At the HSE06 hybrid DFT level, the neutral Ag vacancy in Ag2CdSnS2Se2 (C2) (32-atom supercell) shows a computed largest E_g near the Fermi energy of 1.178 eV and a computed HOMO-LUMO energy gap ΔE_HL of 0.000 eV.

At the HSE06+D3(BJ) level, an As-on-Se substitution (site 1 of 2) in CuSe2Br (P2_1/c) (1/16 substitution) (remark: doubtful) shows a computed largest E_g near the Fermi energy of 0.965 eV.

At the DFT (PBEsol) level, As substituting for S (site 5 of 6) in NaP2SbS6 (P21) (1 in 24) shows a computed largest E_g near the Fermi energy of 1.338 eV and a computed HOMO-LUMO energy gap ΔE_HL of 0.312 eV.

According to HSE06 hybrid DFT, a Ge-on-Tl substitution in Tl2Pt2O7 (thallium platinum oxide) (Fd-3m) (1/8 substitution) has a computed largest E_g near the Fermi energy of 1.555 eV and a computed HOMO-LUMO energy gap ΔE_HL of 0.000 eV.

According to HSEsol, a N-on-P substitution in magnesium germanium phosphide (I-42d) (1/16 substitution) has a computed largest E_g near the Fermi energy of 1.805 eV and a computed HOMO-LUMO energy gap ΔE_HL of 1.805 eV. As measured, undoped MgGeP2 (sphalerite, F-43m) has a band gap of 2.0 eV.

At the HSE06 hybrid DFT level, β-gallium(III) oxide shows a computed largest E_g near the Fermi energy of 4.172 eV and a computed HOMO-LUMO energy gap ΔE_HL of 4.172 eV. In the lab, it shows a band gap of 4.85 eV (β).

At the PBEsol+D3(BJ) level, a neutral Ga-on-P antisite in Ga4Al2PAs5 (R3) (48-atom cell) (remark: doubtful: the moment doesn't fit the electron count, so bands are partly filled on this k-mesh) shows a computed largest E_g near the Fermi energy of 0.646 eV and a computed HOMO-LUMO energy gap ΔE_HL of 0.000 eV.

According to optB88-vdW, the neutral Cl vacancy (site 3 of 3) in C3Se2Cl4 (P2_1/m) (36-atom supercell) (remark: doubtful) has a computed largest E_g near the Fermi energy of 0.857 eV.